compound & symmetry & case & method & remark & result \\
\hline
ordered Mg$_{0.25}$Zn$_{0.75}$Se & P$\bar{4}$3m & Cr substituting for Zn (Cr$_{Zn}$), ordered structure, atoms exchanged with the bulk elements & rev-vdW-DF2 with HSE06 band edges & not checked against measurements & E$_{form}$ (E$_{F}$ at midgap) 1.61 eV; most stable charge state with the Fermi level at midgap 0.00 e \\
ordered Ga$_{0.25}$Al$_{0.75}$P & P$\bar{4}$3m & Sb substituting for Ga (Sb$_{Ga}$), ordered structure, atoms exchanged with the bulk elements & rev-vdW-DF2 with HSE06 band edges & not checked against measurements & E$_{form}$ (E$_{F}$ at midgap) 2.49 eV; most stable charge state with the Fermi level at midgap 1 e \\
bixbyite lanthanum sesquioxide & - & Au interstitial (Au$_{i}$), using elemental reference phases for the atomic chemical potentials & hybrid DFT (HSE06) & a lower state may be missing; not checked against measurements & E$_{form}$ (E$_{F}$ at midgap) 2.99 eV; most stable charge state with the Fermi level at midgap 1 e; defect formation energy ΔH$_{D}$,q (q = +3, E$_{F}$ = E$_{V}$) -1.89 eV; defect formation energy ΔH$_{D}$,q (q = +1, E$_{F}$ = E$_{V}$) 0.51 eV \\
ordered Mg$_{0.75}$Cd$_{0.25}$Te & P$\bar{4}$3m & Be substituting for Mg (Be$_{Mg}$), ordered structure, atoms exchanged with the bulk elements & rev-vdW-DF2 with HSE06 band edges & not checked against measurements & E$_{form}$ (E$_{F}$ at midgap) 1.24 eV; most stable charge state with the Fermi level at midgap 0.00 e \\
silicon carbodiimide nitride & Aea2 & Pd substituting for C (Pd$_{C}$), using elemental reference phases for the atomic chemical potentials & hybrid DFT (HSE06) & a hybrid suits this metal reservoir poorly; not checked against measurements & E$_{form}$ (E$_{F}$ at midgap) 6.13 eV; most stable charge state with the Fermi level at midgap -1 e; defect formation energy ΔH$_{D}$,q (q = +2, E$_{F}$ = E$_{V}$) 4.36 eV; defect formation energy ΔH$_{D}$,q (q = +1, E$_{F}$ = E$_{V}$) 5.01 eV; defect formation energy ΔH$_{D}$,q (q = 0, E$_{F}$ = E$_{V}$) 6.17 eV; defect formation energy ΔH$_{D}$,q (q = -1, E$_{F}$ = E$_{V}$) 9.02 eV \\
BiSbTe3 & P2/m & Ru on Bi's site, an ordered alloy, with the pure elements as reservoirs & r2SCAN+rVV10 with HSE06 band edges & an unsure finite-size correction; not checked against measurements & E$_{form}$ (E$_{F}$ at midgap) 0.98 eV; most stable charge state with the Fermi level at midgap -1 e \\
Ga3AlP4 & P-43m & interstitial Co, an ordered alloy, with the pure elements as reservoirs & rev-vdW-DF2 with HSE06 band edges & a lower state may be missing; not checked against measurements & E$_{form}$ (E$_{F}$ at midgap) 2.22 eV; most stable charge state with the Fermi level at midgap 0.00 e \\
galena (lead monosulfide) & Fm$\bar{3}$m & P substituting for Pb (P$_{Pb}$), using elemental reference phases for the atomic chemical potentials & hybrid DFT (HSE06) & not checked against measurements & E$_{form}$ (E$_{F}$ at midgap) 1.58 eV; most stable charge state with the Fermi level at midgap 1 e; defect formation energy ΔH$_{D}$,q (q = +1, E$_{F}$ = E$_{V}$) 1.18 eV \\
ordered Ga$_{0.125}$Al$_{0.875}$N & Cm & Pb substituting for Ga (Pb$_{Ga}$), ordered structure, atoms exchanged with the bulk elements & hybrid DFT (HSE06) & not checked against measurements & E$_{form}$ (E$_{F}$ at midgap) 4.64 eV; most stable charge state with the Fermi level at midgap 1 e; defect formation energy ΔH$_{D}$,q (q = +1, E$_{F}$ = E$_{V}$) 2.03 eV; defect formation energy ΔH$_{D}$,q (q = 0, E$_{F}$ = E$_{V}$) 5.51 eV; defect formation energy ΔH$_{D}$,q (q = -1, E$_{F}$ = E$_{V}$) 9.16 eV \\
2H-molybdenum(IV) telluride & P6$_{3}$/mmc & Pt substituting for Mo (Pt$_{Mo}$), using elemental reference phases for the atomic chemical potentials & r2SCAN+rVV10 with HSE06 band edges & not checked against measurements & E$_{form}$ (E$_{F}$ at midgap) 2.00 eV; most stable charge state with the Fermi level at midgap 0.00 e \\
MgZnO2 & Pmc21 & interstitial H, an ordered alloy, with the pure elements as reservoirs & rev-vdW-DF2 with HSE06 band edges & a lower state may be missing; not checked against measurements & E$_{form}$ (E$_{F}$ at midgap) -0.07 eV; most stable charge state with the Fermi level at midgap 1 e \\
tetragonal barium metatitanate & - & Pt interstitial (Pt$_{i}$), using elemental reference phases for the atomic chemical potentials & r2SCAN with HSE06 band edges & the perfect host is probably unstable at 0 K; a lower state may be missing; not checked against measurements & E$_{form}$ (E$_{F}$ at midgap) 3.44 eV; most stable charge state with the Fermi level at midgap 2 e \\
rhombohedral lanthanum aluminium oxide & R$\bar{3}$c & Cl interstitial (Cl$_{i}$), using elemental reference phases for the atomic chemical potentials & r2SCAN with HSE06 band edges & a lower state may be missing; the guest may have taken a host atom's site; not checked against measurements & E$_{form}$ (E$_{F}$ at midgap) 6.48 eV; most stable charge state with the Fermi level at midgap 1 e \\
ordered ZnSe$_{0.25}$S$_{0.75}$ & P$\bar{4}$3m & Mg substituting for Zn (Mg$_{Zn}$), ordered structure, atoms exchanged with the bulk elements & r2SCAN with HSE06 band edges & not checked against measurements & E$_{form}$ (E$_{F}$ at midgap) -1.20 eV; most stable charge state with the Fermi level at midgap 0.00 e \\
sellaite (magnesium difluoride) & - & Ru interstitial (Ru$_{i}$), using elemental reference phases for the atomic chemical potentials & r2SCAN with HSE06 band edges & a lower state may be missing; an unsure finite-size correction; not checked against measurements & E$_{form}$ (E$_{F}$ at midgap) 6.41 eV; most stable charge state with the Fermi level at midgap 2 e \\
rhombohedral diantimony tritelluride & - & W interstitial (W$_{i}$), using elemental reference phases for the atomic chemical potentials & rev-vdW-DF2 with HSE06 band edges & an unsure finite-size correction; a lower state may be missing; not checked against measurements & E$_{form}$ (E$_{F}$ at midgap) 2.77 eV; most stable charge state with the Fermi level at midgap 0.00 e \\